Simulation summary

Ca4SbBr5 (C2/m) by r2SCAN -> hole effective mass mh* harmonically averaged over directions 0.580 m_e
C23H12F3NO6Se4 (P-1), on the lattice of C23H12F3NO6S4 by rVV10 -> hole effective mass mh* harmonically averaged over directions 2.652 m_e